Computed values

The (0001) face of Tl4Ni3PdO14 (R-3m) (non-spin-polarized) was studied in r²SCAN+U (remark: may be polar), where its surface energy γ equals 1.23 J/m^2.